Ni2RhB (Cmcm) | DFT-r2SCAN | elastic constant (C44): 66.1 GPa | elastic constant (C55): 136 GPa | elastic constant (C66): 118 GPa
Cu3CrS4 (I-42m) | DFT-r2SCAN | plasma frequency: 2.02 eV | rms Fermi velocity: 2.45 ×10⁵ m/s | resistivity times mean free path: 31.5 ×10⁻¹⁶ Ω m² | lowest plasma frequency: 1.53 eV | highest plasma frequency: 2.23 eV | resistivity times mean free path along best axis: 26.5 ×10⁻¹⁶ Ω m²
C12H22N6O10 (P-1) | r²SCAN+rVV10 | electron density of states mass: 11 m_e | effective density of conduction states at 300 K: 9.6e+20 per cm³ | distance to the next conduction band: 0.19 eV | hole mass: 28 m_e | hole density of states mass: 18 m_e | effective density of valence states at 300 K: 2e+21 per cm³
CuHgH2F6 (P2_1/c) | DFT-r2SCAN | energy above hull: 41 meV/atom | cohesive energy: 3.09 eV/atom | density: 5.21 g/cm³ | formation energy with spin-orbit coupling: -1.650 eV/atom
ScPd6Zn (P4/mmm) | DFT-r2SCAN | quadrupole coupling size (Zn): 1.57 MHz | highest NQR line (Zn): 0.472 MHz
SrPt4Bi (F-43m) | DFT-r2SCAN | permittivity at 633 nm (ε1): -5.5 | permittivity at 633 nm (ε2): 18
Mg2FeTaO6 (R3) | r²SCAN+U | energy above hull: 29 meV/atom | density: 5.98 g/cm³ | formation energy with spin-orbit coupling: -2.788 eV/atom
Y2Sc3Sn2 (C2/m), 119Sn Mössbauer spectrum | DFT-r2SCAN | isomer shift against CaSnO3 or SnO2 (Sn): 1.75 mm/s | quadrupole splitting (Sn): -0.63 mm/s | field gradient Vzz (Sn): 6.67 ×10²¹ V/m² | field gradient's asymmetry (Sn): 0.94
TiPd9Te2 (P4/mmm) | DFT-r2SCAN | field gradient Vzz (Ti): 0.35 ×10²¹ V/m² | field gradient's asymmetry (Ti): 0.00 | quadrupole coupling size (Ti): 2.09 MHz | highest NQR line (Ti): 0.448 MHz
half-Heusler titanium cobalt antimonide | DFT-r2SCAN | electron effective mass: 2.00 electron masses
Sr2PbSnSe4 (P2/m) | r²SCAN+rVV10 | formation energy: -1.43 eV per atom
Ba2AgIn (P21/m) | DFT-r2SCAN | states at the Fermi level: 0.25 per eV per atom